Computed values

monoclinic ZrO2 [P21/c], Ti on Zr's site next to a vacancy of O, charge +1, spin 1/2, on the O site with 3 Zr at a mean 2.09 Å, about C1 symmetry
functional: DD-PBE0 on HSE06 geometries
integrated spin density summed over all O sites: 0.10 electrons
integrated spin density summed over all Ti sites: 0.86 electrons
integrated spin density summed over all Zr sites: 0.04 electrons

reaction SiH3CH3* → CH3* + SiH3* on Si-terminated NbSi2(10-12) precovered with 7.8 CH3 per nm², 1.53 nm² cell
functional: harmonic transition-state theory on rev-vdW-DF2
remark: this method missed its lab check on clean surfaces' barriers; the surface itself rearranges; the layer rearranges into a higher form than its reference, and a lower one may exist; the barrier may be far too high, as the path may not begin at the reactant's lowest pose; may include a further rebuilding of the surface; only an estimate, as no saddle converged
log10 of the reverse rate constant in s⁻¹ at 300 °C, per site at unit coverages: 4.1

alpha-Ge, complex of carbon on a lattice site and interstitial hydrogen, at the measured lattice, charge 0, spin 1/2, about C3v symmetry, nucleus: Ge with 4 Ge at 2.44 to 2.45 Å, 7.74 Å from the atom with the most spin, mean of 3 alike
functional: r2SCAN on HSE06 geometries
spin density integrated over the atom's Voronoi cell: 0.009 electrons

a C dangling bond (backed by three Si) near the interface of nitrided SiO2 on the polar faces of 4H-SiC, 0.9 Å into the 4H-SiC from interface 2, the C face, (000-1), of 4H-SiC against nitrided SiO2, total charge 0, reaction: C-H + H′2 → C-H′ + HH′
functional: r2SCAN+rVV10 + transition-state theory with a kT/h prefactor
remark: one path at one site in one model; the same calculation in HSE06 missed its lab check
base-10 logarithm of the zero-point-corrected forward rate in s⁻¹ at 125 °C: -16.1
base-10 logarithm of the zero-point-corrected forward rate in s⁻¹ at 400 °C: -4.0
log10(k_reverse [s⁻¹]) at 125 °C, incl. ZPE: -16.3
log10(k_reverse [s⁻¹]) at 400 °C, incl. ZPE: -4.1

the gas-phase reaction MoCp2 + Si(OH)(OSiH3)3 → MoH(OSi(OSiH3)3)Cp2, second reactant: a molecular model of a lone silanol; surface modeled: silica
functional: r2SCAN-D4//ωB97X-D3(BJ)
remark: not checked against measurements
heat of reaction ΔH at 298 K: -143.1 kJ mol⁻¹

4H-CSi, calcium on the silicon site, 4H polytype, charge 0, spin 1, on the quasi-cubic site of Si, about Cs symmetry, nucleus: Si with 4 C at 1.87 to 1.89 Å, 4.49 Å from the atom with the most spin, mean of 2 alike
functional: DD-PBE0 on HSE06 geometries
remark: the isotropic part lacks core polarization
²⁹Si Fermi contact term: -4.45 MHz
²⁹Si anisotropic hyperfine parameter b (with A∥ = a + 2b): -1.02 MHz

(111) superlattice composed of the perovskites CaTiO3 and CaHfO3, 2 and 2 cation planes in turn, stress-free, space group Pc, pseudocubic axes a ≤ b ≤ c
functional: r2SCAN+rVV10
remark: not checked against measurements
average polar displacement of Ti along a: 0.018 Å
average polar shift of Ti in the b direction: 0.008 Å
average Ti polar off-centering along c: 0.008 Å
P_ion (formal charges): 0.1 μC/cm2

isolated Mn_ad on W(110) (biaxial tension, ε = 1.5%)
functional: r2SCAN+rVV10
shortest interatomic distance to W at the equilibrium adsorption site (lowest in energy): 2.60 Å
h_ad at the global-minimum site (zero at the clean surface's outermost atom): 2.02 Å
Bader charge at the lowest-energy site: 0.28 e
magnitude of the adatom's Hirshfeld magnetic moment (spin only) at the lowest-energy site: 4.29 Bohr magnetons

amorphous mixed oxide of indium, gallium and zinc in the atomic proportions 3:1:2, O atom (bonded to 3 Ga; 2.55 Å from the defect) at an O vacancy with one H 2.0 Å away (charge -1; as H on metal; the missing O was bonded to 3 In; the metals nearest to the vacant site are In at 1.7 Å, In at 1.7 Å, In at 2.2 Å, Ga at 3.6 Å and Ga at 3.6 Å)
functional: HSE06 on r2SCAN geometries
remark: such values missed their lab check; a learned potential made the glass; metals trap two of the electrons, and in HSE06 such forms are almost never as stable as charge +1
¹⁷O NMR quadrupolar coupling parameter C_Q: 6.17 MHz

reaction Sc(Cp)* → Sc(cyclo[CCHCHCHCH])* + H* on Al/Sc-terminated Al3Sc(111) precovered with 6.9 Sc per nm², 1.16 nm² cell
functional: optB88-vdW//rev-vdW-DF2
remark: this method puts whole depositions too far uphill; the program warned about an electronic state
Δ_rE for separately adsorbed species: -0.90 eV

Si0.5Ge0.5(100)-(2×1), with one H on each dimer atom, then modified (added HCl: 4.9 per nm²), recoil ejection of H from the surface, kick along the outward normal to the H atom, which has 1 H-Ge bond to the surface and lies 1.98 Å below the highest atom, 1.22 nm² cell at 0 K
functional: r²SCAN
d(H–Ge) for the bond to the surface before the kick: 1.53 Å
q(H) of the kicked atom (Bader partitioning, before recoil): -0.25 e

amorphous mixed oxide of indium, gallium and zinc in the atomic proportions 3:2:1, O atom (bonded to 2 In and 2 Zn; 3.25 Å from the defect) at an O vacancy (charge 0; the missing O was bonded to 1 In, 1 Ga and 1 Zn; nearest metals Zn at 1.5 Å, Ga at 1.7 Å, In at 2.5 Å, In at 3.1 Å and Ga at 3.4 Å)
functional: r²SCAN
remark: not checked against measurements; a learned potential made the glass; with the core hole its sign may differ
initial-state oxygen 1s core-electron binding energy minus its mean value in the film without defects: -0.35 eV
ΔE_B(O 1s, initial state) with respect to the same site in the defect-free cell: -0.04 eV

GaAs(110), with one OH on each top Ga and one H on each top As, band of the bend of OH bonded to Ga (5 modes per cell) at the reacting site before the step O-H* + MoO2Cl2 → O-MoO2Cl* + HCl, 1.4 nm² cell
functional: r2SCAN+rVV10
remark: not checked against measurements
out-of-plane IR intensity per cell: 90 km/mol

amorphous indium-gallium oxide (1:2 In:Ga), Ga atom (bonded to 5 O; 3.94 Å from the defect) at an O vacancy holding one H (charge +1; as H on metal; the missing O was bonded to 1 In and 2 Ga; nearest metals Ga at 1.9 Å, In at 2.2 Å, Ga at 2.3 Å, Ga at 3.1 Å and Ga at 3.7 Å)
functional: HSE06 on r2SCAN geometries
remark: such values missed their lab check; a learned potential made the glass
⁷¹Ga C_Q: 17.3 MHz

tetragonal ordered In0.5Al0.5P [P-4m2], interstitial magnesium
functional: HSE
remark: a lower state may be missing; the guest may have taken a host atom's site; this method missed its lab check
(+2/0) transition level above the valence band: 1.96 eV
(+2/0) transition level below the conduction band: 0.30 eV

sinoite (N2OSi2), bismuth on the silicon site, charge -2, spin 1/2, about C1 symmetry, nucleus: O with 2 Si at 1.64 Å, 2.82 Å from the atom with the most spin
functional: HSE
remark: this charge is never the stable one
¹⁷O principal hyperfine coupling constant (smallest in magnitude): -2.69 MHz
¹⁷O HFC principal value A_ii (second largest in magnitude): -2.85 MHz
¹⁷O A-tensor eigenvalue of largest magnitude: -6.85 MHz
A_iso^core(¹⁷O): 0.89 MHz

hexagonal La2O3 [P-3m1], complex of nitrogen on the oxygen site and zirconium on the lanthanum site, charge +3, spin 1/2, on the O site with 4 La at a mean 2.39 Å, about C1 symmetry, nucleus: O with 1 Zr at 2.14 Å and 4 La at 2.70 to 2.94 Å, 2.73 Å from the atom with the most spin
functional: DD-PBE0 on HSE06 geometries
Fermi contact hyperfine coupling a_iso of ¹⁷O: -7.02 MHz
A_dip(¹⁷O) (A∥ = A_iso + 2A_dip): -4.08 MHz
¹⁷O NQCC: 1.21 MHz
spin density integrated over the atom's Voronoi cell: 0.023 electrons

CO/RuAl(110) with mixed Al/Ru termination
functional: optB88-vdW//rev-vdW-DF2
remark: the same calculation in rev-vdW-DF2 missed its lab check on binding energies
ΔG_ads (harmonic approximation, 200 °C, 10 Pa): -1.06 eV
ΔG_ads (harmonic approximation, 300 °C, 10 Pa): -0.83 eV
ΔG_ads (harmonic approximation, 400 °C, 10 Pa): -0.61 eV

the aqueous cleavage of the Hf-N bond of Hf(OH)3-NH2 (a cluster model of the oxidised surface of a nitride of Hf) by HF, 3 further explicit waters, etchant at 1 mol/L, a path on which the metal first binds the new group
functional: r2SCAN-D4/SMD//B3LYP-D4
remark: this method missed its lab check; the change with temperature is unreliable; the metal has fewer neighbors than in many solids, so may react far more easily than its film; the metal may hold too few waters; ωB97M-V's barriers on metals are below measured ones
log10(k_Eyring/s⁻¹) per bond at 80 °C with 1 mol/L etchant: 5.2

SiH3(NMe2) adsorbed on α-quartz SiO2(10-10) with 7.6 vicinal silanols per nm², coverage 0.76 per nm², intact
functional: ωB97M-V//r2SCAN+rVV10
remark: the same calculation in r2SCAN+rVV10 missed its lab check
E_slab+ads − E_slab − E_ads,free: -0.71 eV

bare rutile SnO2(110), ordered monolayer of the alcohol C4H10O (R-OH → RO* + H*, R = butyl, H* on a surface anion)
functional: rev-vdW-DF2
remark: not checked against measurements; sensitive to the slab's thickness; a small difference, which magnifies errors
ΔE_rxn per additional molecule for a coverage change from 2.33 to 3.11 nm⁻² (exothermic if negative): -1.6 eV

an As vacancy with added F near the interface of Al2O3 on Ga-terminated GaAs(001), 1.7 Å into the GaAs from interface 1, the upper cation-terminated (001) face of GaAs against Al2O3
functional: HSE
remark: one site in one model
net spin magnetic moment in charge state +2: 0.00 Bohr magnetons
d_min of the F atom (bond to Ga, q = +2): 1.942 Å
intrinsic atomic orbital (IAO) partial charge of F in charge state +2: -0.50 e

reaction of Hf(OH)2F2 with H2O to form Hf(OH)3F and HF in the gas phase
functional: ωB97X-D3(BJ)
change in entropy from reactants to products at 298 K and 1 bar: 2.7 J/(mol K)
ΔZPVE from reactants to products: -5.1 kJ mol⁻¹

AlCl2* → AlCl* + Cl* step on the (101) face of Al/Cu-terminated θ-CuAl2
functional: harmonic transition-state theory on RPBE//rev-vdW-DF2
decadic logarithm of the forward rate coefficient in s⁻¹ at 200 °C: 9.2
decadic logarithm of the forward rate coefficient in s⁻¹ at 300 °C: 9.7
decadic logarithm of the forward rate coefficient in s⁻¹ at 400 °C: 10.1
log10 of the reverse rate constant in s⁻¹ at 300 °C, per site at unit coverages: 8.3